At the MACE-MPA-0+D3(BJ) (machine-learned potential) level, LaBiInS4Cl in Cm shows a bulk modulus of 56 GPa. According to MACE-MPA-0 (machine-learned potential), Y2Sc3N5 in R3m has a bulk modulus of 124 GPa. At the DFT-PBEsol level, Gd2CoIr5Pt4 in Immm shows a bulk modulus of 227 GPa. According to DFT-PBEsol, SrMg5Te6 in C2/m has a bulk modulus of 46 GPa. At the DFT-PBEsol level, ScIn2GaO6 in P-6m2 shows a bulk modulus of 175 GPa. According to DFT-PBEsol, Li5Cd4 in P-3m1 has a bulk modulus of 36 GPa. According to MACE-MPA-0 (machine-learned potential), Hf8In in I4/mmm has a bulk modulus of 113 GPa. According to DFT-PBEsol, TiCoNiAl in F-43m has a bulk modulus of 190 GPa.